r²SCAN+rVV10 run on low-cristobalite SiO2(101) with 4.9 single silanol groups per square nanometre, reaction O-Ga(NMe2)2* + H → O-Ga(NMe2)(NMeCH2)* + H2 (hydrogen abstraction by a radical; following O-H* + Ga(NMe2)3 → O-Ga(NMe2)2* + HNMe2; the grafted Ga is bonded to one O and one OH of the surface), cell cross-section 1.63 nm² parallel to the surface finished: Bader charge of the reacting C atom at the transition state = 0.34 e